Computed values

Calculations on the reaction in which H$_3$PO$_4$ cleaves the Ge–N bond of GeF$_3$-NHGe(OH)$_3$, a model fragment of an oxidised germanium nitride surface, in an aqueous medium (3 additional explicit H₂O, etchant at 1 mol L⁻¹, associative reaction path) with ωB97M-V/C-PCM//B3LYP-D4 (remark: this method missed its lab check) yield a Gibbs energy of the fourth intermediate relative to the separated reactants (adduct, 25 °C) of -79.5 kJ/mol, a Gibbs energy of the fifth transition state relative to the separated reactants (Ge-N breaks, 25 °C) of -14.6 kJ/mol and a Gibbs energy of the product complex relative to the separated reactants (25 °C) of -31.6 kJ/mol.
With r2SCAN-D4/SMD//B3LYP-D4, we obtain for the aqueous cleavage of the Ti-N bond of Ti(OOH)(OH)2-NHTi(OH)3 (a cluster model of titanium nitride in peroxide) by HO2⁻ (keeping its O-O bond) (3 further explicit waters, etchant at 1 mol/L, a path on which the metal first binds the new group) (remark: this method missed its lab check; includes the metal's uptake of water; the metal may hold too few waters; forms with a further bridge, which can be much lower, were left out) a Gibbs energy of the fourth intermediate relative to the separated reactants (with the bond whole and a new group other than water on the metal, 25 °C) of -116.0 kJ/mol, a Gibbs energy of the fourth transition state relative to the separated reactants (Ti-N breaks, 25 °C) of -78.3 kJ/mol and a Gibbs energy of the product complex relative to the separated reactants (25 °C) of -162.8 kJ/mol.